Computed values

compound, space group, functional, remark, mixing enthalpy with respect to Pnnm FeB4 and Pnnm CrB4 [meV per atom]
CrFeB8, P2/m, DFT (LDA), doubtful: it includes the strain energy of another functional's geometry, -4.372